DFT results

SevenNet-l3i5+D3(BJ) (machine-learned potential) run on Mg2SeI2 (P-3m1), free-standing 2D crystal, layer number N = 1 finished: cleavage energy Ecl = 0.2 J/m²
PET-MAD-S 1.6+D3(BJ) (machine-learned potential) run on ordered ReS0.5Se1.5 (P-1), free-standing 2D crystal, N = 3 layers finished: cleavage energy Ecl = 0.4 J/m²
r2SCAN+D3(BJ)-ATM run on palladium tetrafluoride (Cmce), free-standing 2D crystal, layer number N = 1 finished: cleavage energy Ecl = 0.2 J/m²
rev-vdW-DF2 run on Sn2S2SeTe (Pm), free-standing 2D crystal, layer number N = 1 finished: cleavage energy Ecl = 0.3 J/m²
PET-MAD-S 1.6+D3(BJ) (machine-learned potential) run on B2S2O9 (C2), free-standing 2D crystal, N = 3 layers finished: cleavage energy Ecl = 0.2 J/m²
r2SCAN+rVV10+SOC run on Ge4SSe2Te (Pm), free-standing 2D crystal, N = 3 layers finished: cleavage energy Ecl = 0.5 J/m²
DFT (LDA) run on Ge2Bi2Se5 (P-3m1), sheet, 2 layers finished: cleavage energy Ecl = 0.3 J/m²
rVV10 run on Bi2Sb4S4Te5 (Cm), free-standing 2D crystal, N = 2 layers finished: cleavage energy Ecl = 0.4 J/m²
r2SCAN+D3(BJ) run on niobium tetrafluoride (I4/mmm), free-standing 2D crystal, N = 3 layers finished: cleavage energy Ecl = 0.4 J/m²
MACE-MPA-0+D3(BJ) (machine-learned potential) run on Sb2STe2 (Pm), free-standing 2D crystal, N = 2 layers finished: cleavage energy Ecl = 0.4 J/m²
PET-MAD-S 1.6+D3(BJ) (machine-learned potential) run on TeSe2 (C2/m), free-standing 2D crystal, N = 3 layers finished: cleavage energy Ecl = 0.4 J/m²
r2SCAN+D3(BJ) run on TaWS4 (Pmmn), free-standing 2D crystal, layer number N = 1 finished: cleavage energy Ecl = 0.5 J/m²
HSE06+D3 run on WMoS3Se (Pmc2_1), free-standing 2D crystal, N = 3 layers finished: cleavage energy Ecl = 0.4 J/m²
HSE06+D3 run on BaBi2O4 (R-3m), free-standing 2D crystal, N = 3 layers finished: cleavage energy Ecl = 0.2 J/m²
r2SCAN+rVV10 run on silicon ditelluride (P2_1/c), free-standing 2D crystal, layer number N = 1 finished: cleavage energy Ecl = 0.3 J/m²
r2SCAN+D3(BJ) run on TiSTe (P2/m), sheet, 1 layer finished: cleavage energy Ecl = 0.4 J/m²